Ca₄GaIr (C2/c) was studied in r²SCAN, where its reflectance at 450 nm equals 46 %, its reflectance at 550 nm equals 55 %, its reflectance at 633 nm equals 59 % and its reflectance at 650 nm equals 60 %.
MgNb₃Ru₄ (I4/mmm) was studied in r²SCAN, where its reflectance at 450 nm equals 59 %, its reflectance at 550 nm equals 60 %, its reflectance at 633 nm equals 58 % and its reflectance at 650 nm equals 57 %.